Calculated properties

Compound & System & Theory & Remark & Shortest C–H bond [Å] & Longest C-H bond distance [Å] & d_C-N [Å] & Vertical position with respect to the top non-H surface atom prior to adsorption [Å] \\
\hline
am-SiO2 with a surface OH concentration of 4.1 per nm² & C atom (in a molecule with no bond to the surface; bonded to 3 H and N; one of 6 alike) of intact adsorbed SiH(NMe2)3, surface concentration Γ = 0.69 nm⁻² & r2SCAN+rVV10 & one small patch, and a learned potential made the glass; the surface is metastable, as it has a lower form & 1.09 & 1.10 & 1.47 & -0.5 \\